DFT results

1. amorphous InGaZnO4, Zn atom (bonded to 5 O; 3.56 Å from the defect) at interstitial H (charge -1; as a hydroxyl; nearest metals Zn at 2.5 Å, Zn at 2.5 Å, Ga at 2.7 Å, In at 2.9 Å and Ga at 3.0 Å): r²SCAN (remark: not checked against measurements; a learned potential made the glass; it may ionize in a larger cell; metals trap two of the electrons, and in HSE06 such forms are almost never as stable as charge +1; without the cell's charged background, about 0.2 eV higher per unit of positive charge; with the core hole its sign may differ) initial-state contribution to the Zn 1s binding energy shift from the average over Zn atoms in the defect-free film -0.34 eV, ΔE_B(Zn 1s, initial state) with respect to the same site in the defect-free cell 0.11 eV